{"formula": "single molybdenum adatom on W(110) whose surface layer is a quarter Pt", "xc": "RPBE", "remark": "not checked against measurements; the added element's arrangement is assumed", "hopping barrier along the easiest diffusion direction [eV]": 1.178, "exchange diffusion barrier with a surface atom [eV]": 0.939}
{"formula": "Mo self-adatom on Mo(110) with 25 at.% Ta in the outermost layer", "xc": "r²SCAN+rVV10", "remark": "not checked against measurements; the added element's arrangement is assumed", "hopping barrier along the easiest diffusion direction [eV]": 1.115}
{"formula": "lone Zn adatom on a coherently strained 2 ML Zn overlayer on Cu(111)", "xc": "RPBE", "remark": "not checked against measurements; the added element's arrangement is assumed", "hopping barrier along the easiest diffusion direction [eV]": 0.032}
{"formula": "single Pd adatom on a pseudomorphic Pd monolayer on Ru(0001)", "xc": "RPBE", "remark": "not checked against measurements; the added element's arrangement is assumed", "hopping barrier along the easiest diffusion direction [eV]": 0.074}
{"formula": "one Mo adatom on the Ir(111) surface biaxially compressed by 1.5%", "xc": "RPBE", "remark": "not checked against measurements", "hopping barrier along the easiest diffusion direction [eV]": 0.515}
{"formula": "Rh self-adatom on Rh(111) with 25 at.% Pd in the outermost layer", "xc": "PBEsol", "remark": "not checked against measurements; functionals disagree on its spin; the added element's arrangement is assumed", "hopping barrier along the easiest diffusion direction [eV]": 0.527}
{"formula": "single Mg atom adsorbed on Co(0001)", "xc": "r²SCAN+rVV10", "remark": "this method missed its lab check on barriers", "hopping barrier along the easiest diffusion direction [eV]": 0.056}
{"formula": "single molybdenum adatom on Ta(110) whose surface layer is a quarter Ru", "xc": "PBEsol", "remark": "not checked against measurements; the added element's arrangement is assumed", "hopping barrier along the easiest diffusion direction [eV]": 1.401, "exchange diffusion barrier with a surface atom [eV]": 1.162}